Computed values

Task: estimate the vdW-DF2 result for the (110) face of monoclinic La₄Ir₂Rh intermetallic [#12] (12.2 Å film).
Answer: density of states within about 0.2 eV of the Fermi energy 0.709 states/eV per atom

Task: estimate the r2SCAN result for orthorhombic tin zinc selenide (SnZnSe₂) [#59].
Answer: theoretical ε(lowest unoccupied) − ε(highest occupied) 0.074 eV